DFT results

Q: What does PBEsol give for the ZrTiN2(11-20) surface (space group P-6m2, no. 187) (7.6 Å slab)?
A: The density of states within about 0.2 eV of the Fermi energy is 0.558 states/eV per atom.

Q: What does r2SCAN give for KNi2Se2 (space group I4/mmm, no. 139)?
A: The density of states within about 0.2 eV of the Fermi energy is 1.117 states/eV per atom.

Q: What does PBEsol give for the (100) surface of Ga3NSb2 (space group I-4m2) (7.8 Å film)?
A: The density of states within about 0.2 eV of the Fermi energy is 0.170 states/eV per atom.

Q: What does PBE give for the (110) surface of Ru2IrAg (space group Pmmm) (4.5 Å film)?
A: The density of states within about 0.2 eV of the Fermi energy is 1.306 states/eV per atom.

Q: What does PBEsol give for the PdAg2(100) surface (space group C2/m, no. 12) (6.9 Å slab)?
A: The density of states within about 0.2 eV of the Fermi energy is 0.391 states/eV per atom.

Q: What does LDA give for a (110) film of Au2Al (about 9 Å thick, with Zn for the outermost Al) (remark: doubtful)?
A: The density of states within about 0.2 eV of the Fermi energy is 0.304 states/eV per atom.

Task: estimate the PBEsol result for the PtNiGe(100) surface (space group Pmmn, no. 59) (7.0 Å slab).
Answer: density of states within about 0.2 eV of the Fermi energy 0.698 states/eV per atom

Task: estimate the vdW-DF2 result for the PdNiSi2(010) surface (space group Pmn21, no. 31) (16.1 Å slab).
Answer: density of states within about 0.2 eV of the Fermi energy 0.385 states/eV per atom

Q: What does PBEsol give for the (11-20) surface of CuFe (space group R-3m) (4.9 Å film)?
A: The density of states within about 0.2 eV of the Fermi energy is 0.899 states/eV per atom, the spin polarisation near the Fermi level is -56.31 % and the largest atomic spin magnetic moment is 2.748 μ_B.

Q: What does LDA give for Zr2N (space group P42/mnm)?
A: The density of states within about 0.2 eV of the Fermi energy is 0.531 states/eV per atom.

Task: estimate the PBEsol result for the Li5In4(0001) surface (space group P-3m1, no. 164) (8.8 Å slab).
Answer: density of states within about 0.2 eV of the Fermi energy 0.277 states/eV per atom

Q: What does LDA give for a two-dimensional (2D) nanosheet of MoVS4 (space group Pmmn, no. 59) (1-layer)?
A: The density of states within about 0.2 eV of the Fermi energy is 0.547 states/eV per atom.

Task: estimate the PBE result for the (11-20) surface of CoNiGe2Si2 (space group R3m) (7.8 Å film).
Answer: density of states within about 0.2 eV of the Fermi energy 0.432 states/eV per atom

Q: What does PBE give for the VReSi4(100) surface (space group C2/m, no. 12) (7.7 Å slab)?
A: The density of states within about 0.2 eV of the Fermi energy is 0.658 states/eV per atom.

Task: estimate the rev-vdW-DF2 result for PbSnGeTe4 (space group R3m, no. 160).
Answer: density of states within about 0.2 eV of the Fermi energy 0.563 states/eV per atom

Q: What does PBE give for the W2Cr5(110) surface (space group C2/m, no. 12) (12.0 Å slab) (remark: doubtful)?
A: The density of states within about 0.2 eV of the Fermi energy is 0.909 states/eV per atom.

Q: What does PW91 give for BiPd (space group P63/mmc, no. 194)?
A: The density of states within about 0.2 eV of the Fermi energy is 0.493 states/eV per atom and the ⟨v_F⟩ is 8.427 10⁵ m/s.

Q: What does vdW-DF-cx give for the (110) surface of B2 CoAl (space group Pm-3m) (8.0 Å film)?
A: The density of states within about 0.2 eV of the Fermi energy is 0.710 states/eV per atom.

Task: estimate the r2SCAN result for the Co2NiSi6(100) surface (space group I4/mmm, no. 139) (5.6 Å slab).
Answer: density of states within about 0.2 eV of the Fermi energy 0.483 states/eV per atom

Task: estimate the PBE result for the Fe2PtNi(110) surface (space group Pmmm, no. 47) (6.4 Å slab).
Answer: density of states within about 0.2 eV of the Fermi energy 0.889 states/eV per atom, spin polarisation near the Fermi level -68.38 % and largest atomic spin magnetic moment 2.956 μ_B

Q: What does PBE give for the TiNiAl2(100) surface (space group I4/mmm, no. 139) (6.5 Å slab)?
A: The density of states within about 0.2 eV of the Fermi energy is 0.953 states/eV per atom, the spin polarisation near the Fermi level is 25.09 % and the largest atomic spin magnetic moment is 0.619 μ_B.

Q: What does LDA give for a (001) slab of nickel monosilicide (thickness: approx. 14 Å)?
A: The density of states within about 0.2 eV of the Fermi energy is 0.395 states/eV per atom.

Task: estimate the PBEsol result for the Li5Mg(10-10) surface (space group P-62m, no. 189) (13.7 Å slab).
Answer: density of states within about 0.2 eV of the Fermi energy 0.548 states/eV per atom

Q: What does PBE give for the rubidium graphite(10-10) surface (space group P6/mmm, no. 191) (12.8 Å slab)?
A: The density of states within about 0.2 eV of the Fermi energy is 0.491 states/eV per atom.